VGeSi (F222, no. 22) by PET-OMat-S (machine-learned potential) => volume 13.8 Å³/atom
SnTiSi2O8 (P3, no. 143), P3 ordering, 88% unlike pairs by HSE06 => calculated band gap 4.75 eV